Computed values

* Y₂Sc₂Zr₂BeB₁₁ (space group Pm): DFT (r2SCAN) cell volume per atom 11.1 Å^3/atom
* YMnCo4 (space group P-6m2): DFT (r2SCAN) net magnetic moment μ 1.59 μ_B/atom
* Co3GeSi5 (space group Imm2): r²SCAN, for the best-conducting or the mean polarisation (remark: above a zero of ε1 at 1.84 eV that is too damped to count) lowest plasmon energy for the most conductive or the average polarisation 21.52 eV
* La₂MgO₄ (space group Pbcm), (0 1 1) slab: DFT (r2SCAN) surface formation energy 1.06 J/m²